r2SCAN gives K3AsO3Se [P21/m] an electron effective mass along a direction 11° from [10−1] of 0.38 m0, an electron m* (∥ b) of 0.52 m0 and an electron effective mass along a direction 4° from [101] of 0.60 m0.
r2SCAN+rVV10 predicts that Na3LiTl4Br8 [R-3m] has a conduction-band effective mass parallel to the ab plane of 0.58 m0 and an electron effective mass along [001] of 0.44 m0.
r2SCAN+rVV10 gives Fe2P-type barium chloride a conduction-band effective mass parallel to the ab plane of 0.68 m0 and an electron effective mass along [001] of 0.50 m0.
r2SCAN+U gives manganese(III) arsenate (MnAsO4) [Pnc2] an electron effective mass along [001] of 2.0 m0 and an electron m* (∥ b) of 3.6 m0.
r2SCAN gives zirconium hydrogen phosphate (Zr(HPO4)2) [I41cd] a conduction-band effective mass parallel to the ab plane of 1.9 m0 and an electron effective mass along [001] of 1.4 m0.
r2SCAN+rVV10 predicts that NiH6I2 [C2/m] has an electron effective mass along [001] of 0.44 m0 and an effective electron mass in the a direction of 23 m0.
r2SCAN gives NaCdAlF6 [Pnma] an electron m* (∥ b) of 0.57 m0, an effective electron mass in the a direction of 0.73 m0 and an electron effective mass along [001] of 0.85 m0.
r2SCAN predicts that Rb4GeO4 [P21/c] has an electron effective mass me* at 6° from a of 0.43 m0 and a me* perpendicular to that axis of 0.40 m0.
r2SCAN gives barium borophosphate (BaBPO5) [P3121] a conduction-band effective mass parallel to the ab plane of 0.49 m0 and an electron effective mass along [001] of 0.52 m0.
r2SCAN+rVV10 predicts that Cs2RbTbCl6 [P21/c] has an electron effective mass at 4° from c* of 2.3 m0, an electron m* (∥ b) of 3.2 m0 and an electron effective mass me* at 4° from a of 4.7 m0.
r2SCAN gives Er3GaS6 [Cmc21] an electron effective mass along [001] of 0.76 m0, an electron m* (∥ b) of 0.78 m0 and an effective electron mass in the a direction of 1.3 m0.
r2SCAN+rVV10 gives InPuCl4 [C2/c] an electron m* (∥ b) of 5.8 m0, a me* (2° from [001]) of 7.1 m0 and an electron effective mass at 2° from the normal to the bc plane of 36 m0.
r2SCAN predicts that RhAsO4 [I41md] has a conduction-band effective mass parallel to the ab plane of 0.48 m0 and an electron effective mass along [001] of 1.8 m0.
r2SCAN+rVV10 predicts that KLiTlBi [R3m] has a conduction-band effective mass parallel to the ab plane of 0.25 m0 and an electron effective mass along [001] of 0.32 m0.
r2SCAN gives NaLiThS3 [P21/m] an electron m* (∥ b) of 0.78 m0, an electron effective mass along [10−1] of 0.81 m0 and an electron effective mass along a direction 19° from [101] of 3.7 m0.
r2SCAN+rVV10 predicts that Rb2OSeCl4 [Cmcm] has an effective electron mass in the a direction of 0.61 m0, an electron effective mass along [001] of 4.8 m0 and an electron m* (∥ b) of 16 m0.
r2SCAN+rVV10 predicts that FrAg2Br3 [Cmcm] has an electron m* (∥ b) of 0.31 m0, an effective electron mass in the a direction of 0.32 m0 and an electron effective mass along [001] of 0.34 m0.
r2SCAN+rVV10 predicts that HoPaSe4 [C2/m] has an electron m* (∥ b) of 2.9 m0 and a me* (2° from [001]) of 8.5 m0.
r2SCAN predicts that calcium arsenate (Ca3(AsO4)2) [C2/m] has an electron m* (∥ b) of 0.48 m0, a conduction-band effective mass along the bc-plane normal of 0.51 m0 and an electron effective mass along [001] of 0.59 m0.
r2SCAN predicts that Bi3RuO7 [C2221] has an electron effective mass along [001] of 0.43 m0, an electron m* (∥ b) of 0.79 m0 and an effective electron mass in the a direction of 1.6 m0.
r2SCAN+rVV10 gives RbCuTe [P-6m2] a conduction-band effective mass parallel to the ab plane of 0.12 m0 and an electron effective mass along [001] of 0.39 m0.
r2SCAN predicts that SrAlGeH [P3m1] has a conduction-band effective mass parallel to the ab plane of 0.22 m0 and an electron effective mass along [001] of 1.4 m0.
r2SCAN gives Ca2AgWO6 [P21/c] an electron effective mass at 13° from c* of 1.3 m0, an electron m* (∥ b) of 1.7 m0 and an electron effective mass me* at 13° from a of 2.3 m0.
r2SCAN+rVV10 predicts that RbTmSiSe4 [P21/m] has an electron m* (∥ b) of 0.41 m0, an effective electron mass in the a direction of 0.61 m0 and a me* (⊥ ab) of 23 m0.